Compound, Case, Method, Remark, Stable charge with the Fermi level at the VBM of Si [e], Stable charge with the Fermi level at the CBM of Si [e]
O interstitial close to the Si(111)/SiO2 interface, "6.2 Å into the amorphous SiO2 from interface 1, bonded to 2 Si at charge 0, bonded to 2 Si at charge -2", HSE06, one site in one model; shallow levels aren't counted; includes a wider rearrangement of the stack; the defect moves or rebonds away from this site; its depth differs with its charge, 0.00, -2
B_Si near the Si4O5N2/Si(001) interface, 1.1 Å into the Si from interface 1, HSE06, one site in one model; shallow levels aren't counted, 1, -1